Simulation summary

Compound; Symmetry; Functional; Remark; Energy of mixing from BeS and CuS in the F-43m structure [meV/atom]
BeCuS2; #115; GAM; doubtful: the cell and its end members may not have kept one structure; 53.27